Computed values

transition-state theory with Eckart tunneling on CCSD(T)//ωB97X-D3(BJ) run on gas-phase protolysis TiHCpCl2 + H2 → TiH2CpCl + HCl (remark: the same calculation in ωB97M-V missed its lab check on rates; its basis overbinds saddles with such heavy atoms, so the barrier is probably too low) finished: log₁₀ of the second-order rate constant (cm³ molecule⁻¹ s⁻¹) in the infinite-pressure limit at 100 °C = -35.9, log₁₀ of the second-order rate constant (cm³ molecule⁻¹ s⁻¹) in the infinite-pressure limit at 200 °C = -30.7, log₁₀ of the second-order rate constant (cm³ molecule⁻¹ s⁻¹) in the infinite-pressure limit at 300 °C = -27.3, log₁₀ of the second-order rate constant (cm³ molecule⁻¹ s⁻¹) in the infinite-pressure limit at 400 °C = -24.9
optB88-vdW on rev-vdW-DF2 geometries run on adsorbate-free rutile-type TiO2(110), ordered monolayer of the thiol C11H24OS (R-SH → RS* + H*, R = 11-hydroxyundecyl, H* on a surface anion) (remark: not checked against measurements; sensitive to the slab's thickness; a small difference, which magnifies errors; at one density or more, protons moved, so the layer isn't quite the equation's product) finished: grafting energy per additional molecule between grafting densities of 2.61 and 3.49 nm⁻² (negative = favourable) = -2.5 eV
HSE06 on r2SCAN+rVV10 geometries run on α-PbO2-type TiO2 with 1 Ga for Ti and 1 V for Ti in 16 formula units, lowest arrangement found, stress-free (remark: the same calculation in r2SCAN+rVV10 missed its lab check; these methods wrongly put other TiO2 phases below rutile; the α-PbO2-type cell's phonons weren't tested) finished: ΔE_tot w.r.t. the rutile-type phase = -9.1 meV per formula unit
optB88-vdW on rev-vdW-DF2 geometries run on bare Al(111), ordered monolayer of the sulfonic acid C10H5F17O3S (R-SO3H → RSO3* + ½ H2, R = 1H,1H,2H,2H-perfluorodecyl), 2.42 molecules per nm², 1 per cell (remark: not checked against measurements; noisy by about 0.05 eV) finished: bare-surface work function Φ0 = 4.23 eV
r2SCAN run on amorphous In-Ga-Zn oxide (In:Ga:Zn = 1:3:6), Ga atom (bonded to 4 O at 1.82 to 1.86 Å) (the higher in coupling of 2 such), defect-free, quenched sample 7 (remark: such values missed their lab check; a learned potential made the glass) finished: C_Q (e²qQ/h) of ⁷¹Ga = 12.0 MHz, asymmetry ηQ of the quadrupole coupling tensor = 0.62
DD-PBE0 run on H at an interstitial site of a-InGaSnZnO (In:Ga:Sn:Zn = 2:1:1:2), realization no. 5 of the 145-atom cell (remark: a learned potential made the glass; the activation energy is too high, to judge by measurements on In-Ga-Zn oxides) finished: long-range migration barrier from the lowest-energy site, charge state +1 = 1.40 eV
PBEsol ΔSCF on r2SCAN+rVV10 geometries run on bare Co(0001), surface Co atom (bonded to 9 Co, and to P of the adsorbate; 0.1 Å above the adsorbate-free surface's top heavy atom) beside intact adsorbed PH3, coverage 1.19 per nm² (remark: its lab check passed, but had no case like this; its calibration, in a metal, may not carry over; at best metastable, as a reacted form is lower; about the mean of a spin-split line) finished: Co 2p3/2 BE (vs. EF, one-point calibration to experiment) = 778.30 eV
optB88-vdW//rev-vdW-DF2 run on the reaction CoCl2* + Si* → CoCl* + SiCl* on Co/Si-terminated CoSi(100) precovered with 13.7 Si per nm², 1.17 nm² cell (remark: the same calculation in rev-vdW-DF2 missed its lab check on clean surfaces' barriers; the surface itself rearranges; the layer rearranges into a higher form than its reference, and a lower one may exist; the barrier may be too high, as the path starts above the reactants' lowest state; a lower path, on which other bonds change too, may exist; the path may rise further; the barrier may be too low, as DFT didn't follow the whole path; only an estimate, as no saddle converged) finished: reverse reaction barrier with respect to separately adsorbed products = 1.91 eV
HSE06 on r2SCAN geometries run on amorphous oxide of Ga and Zn in the atomic ratio 2:1, O atom (bonded to 2 Ga and 2 Zn at 1.85 to 2.23 Å), non-defective cell, melt-quench realization 3 (remark: such values missed their lab check; a learned potential made the glass) finished: C_Q (e²qQ/h) of ¹⁷O = -4.09 MHz
r2SCAN run on wurtzite Al0.67Sc0.33N in which Si replaces 2.08% of the cations and C replaces 2.08% of the anions, zero pressure, single Al31Sc16SiCN47 SQS realization, uniform (no nucleation or domain walls) switching through the layered hexagonal structure (remark: the same calculation in r2SCAN+rVV10 missed its lab check; real films switch at far lower fields) finished: intrinsic Ec from the steepest slope of the path (forward) = 14.3 MV/cm, intrinsic coercive field from the maximum slope of the switching path, backward = 14.7 MV/cm
HISS run on V_O near the HfSiO4/Si(001) interface, in amorphous HfSiO4, 0.8 Å from interface 1 with the upper Si(001) face, site coordinated by 2 Si (remark: one site in one model; one charge is only metastable; a nearby site is lower; a lower state of another sort isn't counted; the same calculation in HSE06 missed its lab check) finished: energy of the +1/0 charge transition level above the valence-band maximum of silicon = -0.36 eV
rev-vdW-DF2 run on hydroxylated monoclinic HfO2(001), with 7.6 bridging OH per nm², band of the bend of OH bonded to two Hf (mixed with the antisymmetric Hf-O stretch of O bonded to three Hf; the 4th highest in wavenumber of 4 such; one mode per cell) at the reacting site after the step O-H* + O-HfCl3* → (O)2HfCl2* + HCl (earlier: HfCl4 binds at O-H and loses Cl as HCl; one surface proton had also moved), 1.1 nm² cell (remark: such values missed their lab check in r2SCAN+rVV10; the product may have lower forms) finished: harmonic frequency = 670 1/cm